{"compound": "slab model of the antipolar orthorhombic Pbca Hf0.5Zr0.5O2 (011) surface (free-standing, 8 cation layers)", "system": "indexed with a = 10.0 Å, b = 5.2 Å, c = 5.1 Å, alternating Hf/Zr layers, coverage of 3 H2O per 73 Å² surface cell on each side", "method": "one-shot HSE06 on r2SCAN+rVV10 orbitals and geometries", "remark": "this method missed its lab check; sensitive to the arrangement of H; the k-mesh can miss a band edge", "IE from the bulk valence band edge (higher-E_vac face) [eV]": 7.61, "bulk-referenced ionization potential on the side with the lower vacuum level [eV]": 7.50}
{"compound": "freestanding (-111)-oriented monoclinic HfO2 (P21/c) thin film with a thickness of 6 cation layers", "system": "with 2 H2O taken up on each face, doped with 2 N for O and 1 O vacancy per 44 Å² cell, dopants in the outermost cation layer", "method": "one-shot HSE06 on r2SCAN+rVV10 orbitals and geometries", "remark": "not checked against measurements; sensitive to the arrangement of H; the k-mesh can miss a band edge", "ionization energy of the surface near the dopants [eV]": 6.38, "IP (far surface) [eV]": 7.17, "EA (surface nearest the dopants) [eV]": 0.78, "electron affinity of the far surface [eV]": 1.56, "calculated bandgap energy (counting any surface states) [eV]": 5.61}